First-principles data

DFT (r2SCAN) run on ZnGaInO4 (#10), F_i defect, ordered cations, spin moment of 3 μB in the +2 charge state and 2 μB in the +1 charge state, with the +1 state in a metastable geometry (remark: the same atoms are lower as another defect; one charge would lose its carrier to a band; depends on the cell's size; this method missed its lab check) finished: transition level above valence band (+2/+1) = -0.36 eV, transition level below conduction band (+2/+1) = 2.15 eV
PBEsol ΔSCF on r²SCAN+rVV10 geometries run on α-cristobalite SiO2(101) with 4.9 single silanols per nm², Hf atom (in C9H21HfO3; bonded to 3 O, and to 2 O of the surface) of the adsorbed product of the step O-H* + Hf(OiPr)4 → O-Hf(OiPr)3* + iPrOH, coverage 0.61 per nm² (remark: its lab check passed, but had no case like this; its calibration, in a metal, may not carry over; the product may have lower forms; less sure for a transition metal in a compound) finished: core-level Hf 4f7/2 binding energy (from the vacuum level of the adsorbate-free surface, calibrated to one measured line) = 21.59 eV